Computed values

According to r²SCAN+U, Cs2NiO2 (I4/mmm, No. 139) has an elongation of the equilibrium shape of 1.002, a flatness of the equilibrium shape of 1, a share of the equilibrium shape on its main form of face of 62 %, a mean surface energy of the equilibrium shape of 0.17 J/m² and a formation energy of a 5 nm particle of -1.215 eV per atom.
According to r²SCAN+U, zinc metavanadate (ZnV2O6) (P-1, No. 2) has an elongation of the equilibrium shape of 1.142, a flatness of the equilibrium shape of 1.44, a share of the equilibrium shape on its main form of face of 23 %, a mean surface energy of the equilibrium shape of 0.56 J/m², a formation energy of a 5 nm particle of -2.147 eV per atom and a sphericity of the equilibrium shape of 0.90.
According to r2SCAN, CeIrGeO (P4/nmm, No. 129) has an elongation of the equilibrium shape of 1, a flatness of the equilibrium shape of 1.3, a share of the equilibrium shape on its main form of face of 50 %, a mean surface energy of the equilibrium shape of 1.27 J/m², a formation energy of a 5 nm particle of -1.794 eV per atom and a sphericity of the equilibrium shape of 0.93.
According to r2SCAN, TiV5C3 (C2/m, No. 12) has an elongation of the equilibrium shape of 1.02, a flatness of the equilibrium shape of 1.06, a mean surface energy of the equilibrium shape of 2.95 J/m², a formation energy of a 5 nm particle of -0.286 eV per atom and a sphericity of the equilibrium shape of 0.96.
At the r2SCAN level, Th5SiSe5 (C2/m, No. 12) shows an elongation of the equilibrium shape of 1.1, a flatness of the equilibrium shape of 1.103, a share of the equilibrium shape on its main form of face of 29 %, a mean surface energy of the equilibrium shape of 0.75 J/m², a formation energy of a 5 nm particle of -1.499 eV per atom and a sphericity of the equilibrium shape of 0.85.
At the r2SCAN level, m-Ni4B3 shows an elongation of the equilibrium shape of 1.09, a flatness of the equilibrium shape of 1.031, a share of the equilibrium shape on its main form of face of 20 %, a mean surface energy of the equilibrium shape of 2.23 J/m², a formation energy of a 5 nm particle of -0.132 eV per atom and a sphericity of the equilibrium shape of 0.94.
According to r2SCAN, CaTa3S6 (P6_3/mcm, No. 193) (remark: with most of the surface rearranged) has an elongation of the equilibrium shape of 1, a flatness of the equilibrium shape of 1.369, a share of the equilibrium shape on its main form of face of 54 %, a mean surface energy of the equilibrium shape of 0.95 J/m², a formation energy of a 5 nm particle of -1.384 eV per atom and a sphericity of the equilibrium shape of 0.93.
At the r2SCAN level, LiBa4Ta3O12 (Im-3m) shows an elongation of the equilibrium shape of 1, a flatness of the equilibrium shape of 1 and a sphericity of the equilibrium shape of 0.96.